DFT results

amorphous ternary oxide containing gallium and zinc in a mole ratio of 1 to 2, Ga atom (bonded to 4 O; 3.68 Å from the defect) at an O vacancy (charge +2; the missing O was bonded to 3 Zn; nearest metals Zn at 2.1 Å, Zn at 2.7 Å, Zn at 2.7 Å, Ga at 3.2 Å and Zn at 3.3 Å); r2SCAN meta-GGA (remark: not checked against measurements; a learned potential made the glass; includes a lasting rearrangement of the glass; without the cell's charged background, about 0.2 eV higher per unit of positive charge; with the core hole its sign may differ); initial-state chemical shift of the Ga 1s binding energy from its mean in the defect-free film: 0.39 eV; initial-state Ga 1s core-level binding energy shift relative to the same atom in the defect-free structure: 0.40 eV
amorphous ternary oxide containing gallium and zinc in a mole ratio of 1 to 1, Ga atom (bonded to 5 O; 3.92 Å from the defect) at interstitial H (charge +1; as a hydroxyl; nearest metals Zn at 2.3 Å, Zn at 2.4 Å, Zn at 2.4 Å, Zn at 2.6 Å and Ga at 3.6 Å); r2SCAN meta-GGA (remark: not checked against measurements; a learned potential made the glass; without the cell's charged background, about 0.2 eV higher per unit of positive charge; with the core hole its sign may differ); initial-state chemical shift of the Ga 1s binding energy from its mean in the defect-free film: 0.03 eV; initial-state Ga 1s core-level binding energy shift relative to the same atom in the defect-free structure: -0.03 eV
amorphous ternary oxide containing indium and gallium in a mole ratio of 1 to 1, Ga atom (bonded to 4 O; 3.42 Å from the defect) at an O vacancy holding two H (charge +2; as one H on metal and a hydroxyl; the missing O was bonded to 2 In and 2 Ga; nearest metals Ga at 2.0 Å, In at 2.3 Å, Ga at 2.3 Å, In at 3.0 Å and In at 3.3 Å); r2SCAN meta-GGA (remark: not checked against measurements; a learned potential made the glass; without the cell's charged background, about 0.2 eV higher per unit of positive charge; with the core hole its sign may differ); initial-state chemical shift of the Ga 1s binding energy from its mean in the defect-free film: -0.08 eV; initial-state Ga 1s core-level binding energy shift relative to the same atom in the defect-free structure: 0.23 eV
amorphous 1:4:1 indium-gallium-zinc oxide, Ga atom (bonded to 4 O; 3.26 Å from the defect) at an O vacancy (charge +2; the missing O was bonded to 2 In and 1 Ga; nearest metals In at 2.3 Å, Ga at 2.7 Å, In at 2.8 Å, Ga at 3.1 Å and Ga at 3.3 Å); r2SCAN meta-GGA (remark: not checked against measurements; a learned potential made the glass; without the cell's charged background, about 0.2 eV higher per unit of positive charge; with the core hole its sign may differ); initial-state chemical shift of the Ga 1s binding energy from its mean in the defect-free film: 0.04 eV; initial-state Ga 1s core-level binding energy shift relative to the same atom in the defect-free structure: 0.13 eV
amorphous 2:3:1 indium-gallium-zinc oxide, Ga atom (bonded to 4 O; 3.36 Å from the defect) at an O vacancy with one H 2.5 Å away (charge -1; as H on metal; the missing O was bonded to 2 Ga and 1 Zn; the metals nearest to the vacant site are Ga at 1.4 Å, Zn at 1.6 Å, Ga at 2.9 Å, Ga at 3.4 Å and Zn at 3.4 Å); r2SCAN meta-GGA (remark: not checked against measurements; a learned potential made the glass; metals trap two of the electrons, and in HSE06 such forms are almost never as stable as charge +1; without the cell's charged background, about 0.2 eV higher per unit of positive charge; with the core hole its sign may differ); initial-state chemical shift of the Ga 1s binding energy from its mean in the defect-free film: -0.11 eV; initial-state Ga 1s core-level binding energy shift relative to the same atom in the defect-free structure: -0.41 eV
amorphous ternary oxide containing indium and gallium in a mole ratio of 1 to 5, Ga atom (bonded to 5 O; 3.54 Å from the defect) at interstitial H (charge -1; as a hydroxyl; nearest metals Ga at 2.4 Å, Ga at 2.7 Å, In at 2.7 Å, Ga at 2.8 Å and In at 3.2 Å); r2SCAN meta-GGA (remark: not checked against measurements; a learned potential made the glass; it may ionize in a larger cell; metals trap two of the electrons, and in HSE06 such forms are almost never as stable as charge +1; without the cell's charged background, about 0.2 eV higher per unit of positive charge; with the core hole its sign may differ); initial-state chemical shift of the Ga 1s binding energy from its mean in the defect-free film: 0.13 eV; initial-state Ga 1s core-level binding energy shift relative to the same atom in the defect-free structure: 0.02 eV
Ga<sub>2</sub>O<sub>3</sub> in the amorphous phase, Ga atom (bonded to 4 O; 3.52 Å from the defect) at an O vacancy with one H 2.9 Å away (charge -1; as H on metal; the missing O was bonded to 3 Ga; the metals nearest to the vacant site are Ga at 1.3 Å, Ga at 1.6 Å, Ga at 2.6 Å, Ga at 3.5 Å and Ga at 3.5 Å); r2SCAN meta-GGA (remark: not checked against measurements; a learned potential made the glass; metals trap two of the electrons; without the cell's charged background, about 0.2 eV higher per unit of positive charge; with the core hole its sign may differ); initial-state chemical shift of the Ga 1s binding energy from its mean in the defect-free film: 0.27 eV; initial-state Ga 1s core-level binding energy shift relative to the same atom in the defect-free structure: 0.02 eV
amorphous ternary oxide containing gallium and zinc in a mole ratio of 5 to 1, Ga atom (neighbours O at 1.83, 1.88, 1.89 and 1.91 Å; nearest metal Ga at 3.00 Å; 2.52 Å from the defect) at an O vacancy (charge +2; the missing O was bonded to 3 Ga; nearest metals Ga at 2.2 Å, Ga at 2.5 Å, Ga at 2.6 Å, Ga at 3.1 Å and Zn at 3.1 Å); r2SCAN meta-GGA (remark: not checked against measurements; a learned potential made the glass; without the cell's charged background, about 0.2 eV higher per unit of positive charge; with the core hole its sign may differ); initial-state chemical shift of the Ga 1s binding energy from its mean in the defect-free film: 0.69 eV; initial-state Ga 1s core-level binding energy shift relative to the same atom in the defect-free structure: 0.75 eV